Computed values

formula & symmetry & case & theory & surface energy [J/m2] \\
\hline
Ga2CO & P3m1 & (11-20) surface, 8.3 Å film & SevenNet-l3i5 (machine-learned potential) & 1.03 \\
rhombohedral CdSnP$_2$(11-20) slab & #160 & 4.2 Å film & GGA-PBE & 0.37 \\